1. CaMn₂O₄ in #15, neutral manganese vacancy defect (site 1 of 2), 28-atom supercell: DFT (PBE) net μ_spin per cell 4.998 μB, maximum spin magnetic moment on a single atom 3.503 μB
2. B₃PSb₂ in #156, neutral antimony vacancy defect (site 1 of 2), 54-atom supercell under +1% (0001) biaxial strain ({111} of the parent cubic lattice): r2SCAN meta-GGA net μ_spin per cell 1 μB, maximum spin magnetic moment on a single atom 0.277 μB
3. 2H-tungsten diselenide, vanadium at the tungsten position, sublattice concentration 1/8: PBE+D3(BJ) (remark: doubtful: the moment doesn't fit the electron count, so bands are partly filled on this k-mesh) net μ_spin per cell 0.687 μB, maximum spin magnetic moment on a single atom 0.299 μB
4. MoSTe in #156, neutral sulfur vacancy defect (site 3 of 4), 36-atom supercell: DFT-LDA (remark: doubtful: the moment doesn't fit the electron count, so bands are partly filled on this k-mesh) net μ_spin per cell 1.093 μB, maximum spin magnetic moment on a single atom 0.331 μB